Calculated properties

tetragonal MoB
functional: RPBE + Boltzmann transport
remark: the same calculation in r2SCAN missed its lab check
ρ_a(373 K), phonon-limited: 17.8 μΩ·cm
c-axis phonon-limited resistivity at 373 K: 24.0 μΩ·cm
directionally averaged electron-phonon resistivity at 373 K: 19.5 μΩ·cm